Simulation summary

SnO2 with a rutile-type crystal structure, fully relaxed, space group P42/mnm
functional: r2SCAN+rVV10
remark: not checked against measurements
mean tin–ligand distance: 2.061 Å
minimum first-shell bond length R_min of Sn: 2.053 Å
effective coordination number (ECN) of tin: 6
maximum Sn displacement from the ideal position: 0.00 Å
maximum O displacement from the ideal position: 0.01 Å

periodically repeated stack of (100)-oriented TiO2 and SnO2 layers on a common anatase lattice, 1 and 1 cation planes in turn, stress-free, space group Pmma
functional: r2SCAN+rVV10
remark: not checked against measurements
mean tin–ligand distance: 2.036 Å
minimum first-shell bond length R_min of Sn: 1.995 Å
effective coordination number (ECN) of tin: 5.9
maximum Sn displacement from the ideal position: 0.06 Å
mean titanium–ligand distance: 1.968 Å
minimum first-shell bond length R_min of Ti: 1.922 Å